First-principles data

NaAlF4 (Cmcm) by DFT-r2SCAN → distance between the nearest aluminum and fluorine atoms 1.78 Å, distance between the nearest sodium and fluorine atoms 2.31 Å
NdTm$_{3}$S$_{6}$ (P2$_{1}$/m) by DFT-r2SCAN → distance between the nearest thulium and sulfur atoms 2.62 Å, distance between the nearest neodymium and sulfur atoms 2.89 Å
KPt$_{2}$Se$_{3}$ (R$\bar{3}$m) by r²SCAN+rVV10 → distance between the nearest platinum and selenium atoms 2.45 Å, distance between the nearest potassium and platinum atoms 3.30 Å
AgAlSeS (Cc) by DFT-r2SCAN → distance between the nearest aluminum and sulfur atoms 2.26 Å, distance between the nearest aluminum and selenium atoms 2.39 Å, distance between the nearest silver and sulfur atoms 2.55 Å
CuCr$_{4}$O$_{12}$ (C2) by r²SCAN+U → distance between the nearest chromium and oxygen atoms 1.57 Å, distance between the nearest copper and oxygen atoms 2.02 Å
BiCrO$_{4}$ (P2/c) by r²SCAN+U+rVV10 → distance between the nearest chromium and oxygen atoms 1.63 Å, distance between the nearest bismuth and oxygen atoms 2.15 Å
Zn$_{3}$BeTe$_{4}$ (I$\bar{4}$2m) by r²SCAN+rVV10 → distance between the nearest beryllium and tellurium atoms 2.46 Å, distance between the nearest zinc and tellurium atoms 2.62 Å
Au2TiIn (Fm-3m) by DFT-r2SCAN → distance between the nearest gold and indium atoms 2.86 Å, distance between the nearest gold and titanium atoms 2.86 Å
maricite-type sodium iron phosphate by r²SCAN+U → distance between the nearest phosphorus and oxygen atoms 1.53 Å, distance between the nearest iron and oxygen atoms 2.00 Å, distance between the nearest sodium and oxygen atoms 2.32 Å
pharmacolite (CaHAsO$_{4}$·2H$_{2}$O) by r²SCAN+rVV10 → distance between the nearest hydrogen and oxygen atoms 0.97 Å, distance between the nearest arsenic and oxygen atoms 1.66 Å, distance between the nearest calcium and oxygen atoms 2.32 Å
ScMoO$_{4}$ (Pbcn) by r²SCAN+U → distance between the nearest molybdenum and oxygen atoms 1.90 Å, distance between the nearest scandium and oxygen atoms 2.11 Å
Mg2FeRuO6 (R3) by r²SCAN+U → distance between the nearest ruthenium and oxygen atoms 1.91 Å, distance between the nearest iron and oxygen atoms 1.93 Å, distance between the nearest magnesium and oxygen atoms 2.02 Å